Calculated properties

BiCaKO5Sr (Imm2, No. 44) | r2SCAN+D4 (remark: doubtful: the cell and its end members may not have kept one structure) | ΔH_mix relative to KSr2BiO5 (Immm) and KCa2BiO5 (Immm): 9.112 meV per atom